crystal  system  theory  remark  result
plasma-free ALD of iridium on the (111) face of iridium (first pulse Ir(MeCp)(1,5-cyclooctadiene), second pulse O$_2$)  doses: 10 Pa for 2 s then 100 Pa for 10 s, with 5 s purges, cod: 1,5-cyclooctadiene  a mean-field microkinetic model on r²SCAN+rVV10//rev-vdW-DF2 (worse than guessing on published processes)  this model missed its lab check; the model has no sink for the precursor's carbon, so any that stays limits growth; no growth of Ir, with solid C favoured; that may be false, as this functional puts deposition too far uphill  net growth per cycle of iridium at a deposition temperature of 100 °C 0.00 atoms/nm²; net growth per cycle of iridium at a deposition temperature of 200 °C 0.00 atoms/nm²
thermal ALD of IrSi on Si-terminated IrSi(011) (b < a < c) using Ir(acac)(CO)$_2$ followed by Si$_2$H$_6$  doses: 10 Pa for 2 s then 100 Pa for 10 s, with 5 s purges, acac: acetylacetonate  a mean-field microkinetic model on RPBE//rev-vdW-DF2 (worse than guessing on published processes)  this model missed its lab check; growth from the precursor alone may be false; the precursor already loosens a ligand as it lands; the model has no sink for the precursor's carbon, so any that stays limits growth; saturation is unsure, as dense layers rebuild the surface; no growth of IrSi, with solid SiO2 favoured; that may be false, as this functional puts deposition too far uphill  net growth per cycle of iridium at a deposition temperature of 100 °C 0.00 atoms/nm²; net growth per cycle of silicon at a deposition temperature of 100 °C 0.00 atoms/nm²; net growth per cycle of iridium at a deposition temperature of 200 °C 0.00 atoms/nm²; net growth per cycle of silicon at a deposition temperature of 200 °C 0.00 atoms/nm²